Calculated properties

Formula  System  Functional  Remark  Length of the shortest adsorbate-to-surface Cl-In bond [Å]  Length of the shortest adsorbate-to-surface Cl-Ga bond [Å]  Length of the shortest adsorbate-to-surface Cl-Zn bond [Å]  Length of the shortest adsorbate-to-surface Ti-O bond [Å]  Largest adsorption-induced change in Ti-Cl bond length [Å]
TiCl4 on clean amorphous InGaZnO4  adsorbed as the whole molecule, 0.86 per square nanometre  r2SCAN+rVV10  one small patch, and a learned potential made the glass  2.54  2.54  2.27  1.86  0.370